Computed values

When tetragonal Sr6Bi3O2 (I4/mmm, no. 139) is calculated with r2SCAN+rVV10, the rms vibrational amplitude of strontium along a single axis at T = 298 K is 0.107 Å, the rms vibrational amplitude of bismuth along a single axis at T = 298 K is 0.105 Å and the rms vibrational amplitude of oxygen along a single axis at T = 298 K is 0.101 Å.
We ran r²SCAN on tetragonal Cr2Al (I4/mmm, no. 139) and found that its rms vibrational amplitude of chromium along a single axis at T = 298 K is 0.060 Å and its rms vibrational amplitude of aluminum along a single axis at T = 298 K is 0.067 Å.
We ran r²SCAN on CaGd2O4 (Pnma) and found that its rms vibrational amplitude of calcium along a single axis at T = 298 K is 0.098 Å, its rms vibrational amplitude of gadolinium along a single axis at T = 298 K is 0.069 Å and its rms vibrational amplitude of oxygen along a single axis at T = 298 K is 0.088 Å.
When Heusler Rh2MnAl is calculated with r²SCAN, the rms vibrational amplitude of rhodium along a single axis at T = 298 K is 0.063 Å, the rms vibrational amplitude of manganese along a single axis at T = 298 K is 0.065 Å and the rms vibrational amplitude of aluminum along a single axis at T = 298 K is 0.071 Å.
When monoclinic SbAsP2 (Cm, no. 8) is calculated with r2SCAN+rVV10, the rms vibrational amplitude of antimony along a single axis at T = 298 K is 0.116 Å, the rms vibrational amplitude of arsenic along a single axis at T = 298 K is 0.118 Å and the rms vibrational amplitude of phosphorus along a single axis at T = 298 K is 0.120 Å.
When orthorhombic HoCoC2 (Amm2, no. 38) is calculated with r²SCAN, the rms vibrational amplitude of holmium along a single axis at T = 298 K is 0.064 Å, the rms vibrational amplitude of cobalt along a single axis at T = 298 K is 0.062 Å and the rms vibrational amplitude of carbon along a single axis at T = 298 K is 0.068 Å.
We ran r²SCAN on tetragonal Sr2Cu3O4Br2 (I4/mmm, no. 139) and found that its rms vibrational amplitude of strontium along a single axis at T = 298 K is 0.098 Å, its rms vibrational amplitude of copper along a single axis at T = 298 K is 0.092 Å, its rms vibrational amplitude of oxygen along a single axis at T = 298 K is 0.104 Å and its rms vibrational amplitude of bromine along a single axis at T = 298 K is 0.121 Å.
When CuTeSeCl (P21/c) is calculated with r2SCAN+rVV10, the rms vibrational amplitude of copper along a single axis at T = 298 K is 0.147 Å, the rms vibrational amplitude of tellurium along a single axis at T = 298 K is 0.126 Å, the rms vibrational amplitude of selenium along a single axis at T = 298 K is 0.129 Å and the rms vibrational amplitude of chlorine along a single axis at T = 298 K is 0.140 Å.
When monoclinic Na2BeF4 (P21/c, no. 14) is calculated with r²SCAN, the rms vibrational amplitude of sodium along a single axis at T = 298 K is 0.124 Å, the rms vibrational amplitude of beryllium along a single axis at T = 298 K is 0.110 Å and the rms vibrational amplitude of fluorine along a single axis at T = 298 K is 0.130 Å.
When Ruddlesden–Popper Ba3Sn2O7 is calculated with r²SCAN, the rms vibrational amplitude of barium along a single axis at T = 298 K is 0.077 Å, the rms vibrational amplitude of tin along a single axis at T = 298 K is 0.054 Å and the rms vibrational amplitude of oxygen along a single axis at T = 298 K is 0.092 Å.
We ran r²SCAN on cubic K2LiAlF6 (Fm-3m, no. 225) and found that its rms vibrational amplitude of potassium along a single axis at T = 298 K is 0.106 Å, its rms vibrational amplitude of lithium along a single axis at T = 298 K is 0.142 Å, its rms vibrational amplitude of aluminum along a single axis at T = 298 K is 0.082 Å and its rms vibrational amplitude of fluorine along a single axis at T = 298 K is 0.105 Å.
We ran r²SCAN on orthorhombic CaBi2Ta2O9 and found that its rms vibrational amplitude of calcium along a single axis at T = 298 K is 0.079 Å, its rms vibrational amplitude of bismuth along a single axis at T = 298 K is 0.089 Å, its rms vibrational amplitude of tantalum along a single axis at T = 298 K is 0.057 Å and its rms vibrational amplitude of oxygen along a single axis at T = 298 K is 0.087 Å.